At the r²SCAN level, an O atom (bonded to 2 In and 1 Zn; 2.85 Å from the defect) at an O vacancy (charge 0; the missing O was bonded to 1 In and 2 Zn; nearest metals In at 2.0 Å, Zn at 2.2 Å, Zn at 2.6 Å, Ga at 3.1 Å and Ga at 3.3 Å) in low-density a-InGaZnO4 model with ρ = 4.75 g·cm⁻³ (remark: not checked against measurements; a learned potential made the glass; includes a lasting rearrangement of the glass; with the core hole its sign may differ) shows an initial-state ΔBE(O 1s) vs. the O mean in the defect-free film of -0.73 eV and a defect-induced initial-state shift in the O 1s binding energy of the same atom of 0.04 eV.

At the r²SCAN level, an O atom (bonded to 1 In and 2 Zn; 3.22 Å from the defect) at an O vacancy (charge 0; the missing O was bonded to 2 In and 1 Zn; nearest metals In at 1.7 Å, Zn at 2.0 Å, In at 2.2 Å, In at 3.1 Å and Zn at 3.8 Å) in amorphous In-Zn oxide (In:Zn = 1:1) (remark: not checked against measurements; a learned potential made the glass; with the core hole its sign may differ) shows an initial-state ΔBE(O 1s) vs. the O mean in the defect-free film of -0.30 eV and a defect-induced initial-state shift in the O 1s binding energy of the same atom of 0.04 eV.